Simulation summary

r²SCAN run on low-density amorphous InGaZnO4 (5.24 g/cm³), Ga atom (bonded to 4 O; 3.20 Å from the defect) at interstitial H (charge -1; as a hydroxyl; nearest metals Ga at 2.6 Å, In at 2.7 Å, In at 2.7 Å, In at 2.9 Å and Zn at 3.0 Å) (remark: such values missed their lab check; a learned potential made the glass; metals trap two of the electrons, and in HSE06 such forms are almost never as stable as charge +1; includes a lasting rearrangement of the glass) finished: C_Q (e²qQ/h) of ⁷¹Ga = -14.6 MHz, EFG tensor asymmetry = 0.81